Calculated properties

ωB97X-D3(BJ) gives the TS of the protolysis MoBr$_4$(g) + HN(CH$_3$)$_2$(g) → Mo(N(CH$_3$)$_2$)Br$_3$(g) + HBr(g) (on the S = 1 surface) a magnitude of the imaginary frequency of 680 cm-1, a total Hirshfeld charge on the first reactant's atoms of -0.17 e and a net spin population on the first reactant's atoms of 1.92.
B3LYP-D4/C-PCM predicts that the first transition state in the aqueous cleavage of the Zn-O bond of Zn(OH)(H2O)2-OZn(OH)(H2O)2 (a cluster model of an oxide of In, Ga, Zn or Sn, such as IGZO or ITO) by H2SO4 (3 further explicit waters, etchant at 1 mol/L, its parts already together, a path on which the metal first binds the new group; at this point: Zn-O forms) has a magnitude of the imaginary frequency of 64 cm-1 and a Zn-O distance (forming bond) of 2.639 Å.
ωB97X-D3(BJ) predicts that the TS of the protolysis Nb(CH$_3$)$_3$Cl$_2$(g) + HI(g) → Nb(CH$_3$)$_3$ClI(g) + HCl(g) (on the S = 0 spin surface) has a magnitude of the imaginary frequency of 345 cm-1 and a total Hirshfeld charge on the first reactant's atoms of 0.02 e.
ωB97X-D3(BJ) predicts that the TS of the protolysis Ti(OH)I$_3$(g) + H$_2$O(g) → Ti(OH)$_2$I$_2$(g) + HI(g) (on the S = 0 spin surface) has a magnitude of the imaginary frequency of 923 cm-1 and a total Hirshfeld charge on the first reactant's atoms of -0.05 e.
B3LYP-D4/C-PCM predicts that the second transition state for Sc–N bond cleavage in Sc(OH)$_2$(H$_2$O)-NHSc(OH)$_2$(H$_2$O) (ScN cluster model) by HF in aqueous solution (3 further explicit waters, etchant at 1 mol/L, a path on which the metal first binds the new group; at this point: Sc-N breaks and H transfer) has a magnitude of the imaginary frequency of 314 cm-1.
B3LYP-D4/C-PCM gives the transition state in the aqueous cleavage of the Hf-O bond of Hf(OH)3-OZr(OH)3 (a cluster model of doped or mixed HfO2) by acid hydrolysis with H3O⁺ (3 further explicit waters, etchant at 1 mol/L, hydrolysis; at this point: Hf-O breaks) a magnitude of the imaginary frequency of 62 cm-1.
ωB97X-D3(BJ) predicts that the transition state of the gas-phase ligand exchange InH2(CH3) + SiH4 → InH3 + SiH3CH3 (singlet path) has a magnitude of the imaginary frequency of 478 cm-1, a In-Si distance (additional bond between the two reactants) of 2.81 Å, a In-Si Mayer bond order (additional bond between the two reactants) of 0.28 and a total Hirshfeld charge on the first reactant's atoms of 0.08 e.
ωB97X-D3(BJ) predicts that the transition state of the gas-phase silylation NbH3Cp2 + Si2H6 → NbH2(SiH3)Cp2 + SiH4 (on the S = 0 spin surface) has a magnitude of the imaginary frequency of 242 cm-1, a Nb-Si distance (additional bond between the two reactants) of 2.96 Å, a Nb-Si Mayer bond order (additional bond between the two reactants) of 0.42 and a total Hirshfeld charge on the first reactant's atoms of 0.20 e.
ωB97X-D3(BJ) gives the TS of the protolysis NbF$_3$I$_2$(g) + HI(g) → NbF$_2$I$_3$(g) + HF(g) (on the S = 0 spin surface) a magnitude of the imaginary frequency of 839 cm-1 and a total Hirshfeld charge on the first reactant's atoms of -0.05 e.
ωB97X-D3(BJ) gives the TS of the protolysis InH$_2$(CH$_3$)(g) + H$_2$(g) → InH$_3$(g) + CH$_4$(g) (on the S = 0 spin surface) a magnitude of the imaginary frequency of 1614 cm-1, a In-H distance (additional bond between the two reactants) of 1.87 Å, a In-H Mayer bond order (additional bond between the two reactants) of 0.23 and a total Hirshfeld charge on the first reactant's atoms of 0.05 e.
B3LYP-D4/C-PCM gives the first transition state in the aqueous cleavage of the Ga-O bond of [Ga(OH)3-OSi(OH)3]⁻ (a cluster model of a silicate of Ga) by H2O2 (keeping its O-O bond) (3 further explicit waters, etchant at 1 mol/L, a path on which the metal first binds the new group; at this point: Ga-O forms and H transfer) a magnitude of the imaginary frequency of 400 cm-1 and a Ga-O distance (forming bond) of 2.226 Å.
ωB97X-D3(BJ) gives the transition state of the gas-phase silylation Ru(CH2CHCH2)2(cod) + Si2H6 → Ru(CH2CHCH2)(SiH3)(cod) + SiH3CH2CHCH2 (singlet path; cod: 1,5-cyclooctadiene) a magnitude of the imaginary frequency of 112 cm-1, a Ru-Si distance (additional bond between the two reactants) of 3.11 Å, a Ru-Si Mayer bond order (additional bond between the two reactants) of 0.13 and a total Hirshfeld charge on the first reactant's atoms of 0.14 e.